First-principles data

* Ho3AsS2 (Immm): r2SCAN+rVV10 formation energy -2.18 eV per atom
* (510)-oriented Sn₄Fe₃ surface (C2/m): RPBE work function 4.08 eV
* Cd2SnSiN4 (Pmn21): DFT-HSE06 volume 13.5 Å³ per atom
* Y₆C₂N (C2/m): DFT (LDA) magnetic moment 0.00 μB per atom
* CrCd₇Cu₁₆O₃₂ (I-4): r2SCAN+U volume 10.5 Å³ per atom
* (20-1)-oriented Sn₂Li₂Se₃ surface (C2/m): r2SCAN+rVV10 surface energy 0.31 J/m²
* In2S5 (C2/m): r2SCAN+rVV10 shear modulus 13 GPa, Young's modulus 32 GPa
* Au₃Nd₃Sb₄ (I-43d): HSE06+D3 density 10.47 g/cm³, energy above competing phases -53 meV/atom